Computed values

Calculations on a Hf_Bi center in rhombohedral Bi2Se3 (R-3m, No. 166) with DFT-HSE06 yield a d_NN(Hf–Se) at q = +1 of 2.67 Å and a Hf off-site displacement, q = +1 of 0.20 Å.